r²SCAN+D4 run on AlSiP [P3m1], In substituting for Al (next to 3 P and 1 Si), 1 in 18 finished: substitution energy = 0.66 eV
TM run on cubic HfO7V2 [Pa-3] (remark: doubtful: it includes the strain energy of another functional's geometry) finished: ΔEf = -2.68 eV atom⁻¹
HSE06+D3 run on Bi2F12Mg [P-1] finished: atomic volume = 14.5 Å³/atom
DFT (PBEsol) run on AgPd8Zn2 [Immm], (010)-oriented surface, d_slab = 10.3 Å finished: surface energy per unit area = 1.74 J/m2
SCAN run on HgO3Pb [R-3], (11-20)-oriented surface, d_slab = 8.7 Å finished: IP = 6.72 eV
r²SCAN+SOC run on Rh3Zn2Zr [P-3m1], vanadium incorporated on the Zr sublattice, site fraction 1/6 finished: density of states within about 0.4 eV of the Fermi energy = 0.371 states/eV per atom
r2SCAN meta-GGA run on Ba2S5SnSr2 [Cm] (remark: doubtful) finished: electron band mass = 0.29 m₀
DFT (PBEsol) run on CoHfIn5 [P4/mmm], neutral In vacancy (11-fold site), 28-atom supercell finished: density of states within about 0.4 eV of the Fermi energy = 0.455 states/eV per atom
HSE06 hybrid DFT run on BaCoO2 [P3_121], (10-10)-oriented surface, d_slab = 16.4 Å finished: theoretical band gap = 2.33 eV
r2SCAN meta-GGA run on ScSeTe [Cmcm], P incorporated on the Te sublattice, doped with 8.33% phosphorus finished: unit-cell parameter a = 4.050 angstrom, unit-cell parameter b = 14.64 angstrom, c lattice constant = 5.401 angstrom, average nearest-neighbor distance at the 4-coordinate dopant site = 2.662 angstrom, change in average atomic volume = -1.514 %
DFT (PBEsol) run on V5S4 [I4/m], Sb substituting for V (12-fold site), 1 in 15 finished: substitution energy = 4.32 eV
PET-OMat-S (machine-learned potential) run on Hf5In8Y [P4/mbm], dopants far apart (remark: doubtful: the result may have an error that comes from the set-up or the analysis) finished: defect pairing energy (negative when pairing is favourable) = -0.078 eV
BEEF-vdW run on AgCu7 [P4/mmm] finished: theoretical band gap = 0.00 eV
SevenNet-0 (machine-learned potential) run on Ni2Si2Ti [I4/mmm] finished: ΔEf = -0.66 eV atom⁻¹
DFT (PBEsol) run on Ba2O4V [I4/mmm], (001)-oriented surface, d_slab = 13.3 Å finished: density of states within about 0.2 eV of the Fermi energy = 0.430 states/eV per atom, spin polarisation in the vicinity of the Fermi level = 83.43 %, maximum site-projected spin moment = 0.527 Bohr magnetons
r2SCAN meta-GGA run on Ge2V3W3 [R32] finished: unit-cell parameter a = 6.856 angstrom, c lattice constant = 8.369 angstrom, crystallographic density Dx = 12.42 g cm⁻³, average nearest-neighbor distance = 2.481 angstrom, minimum atomic pair distance r_min = 2.421 angstrom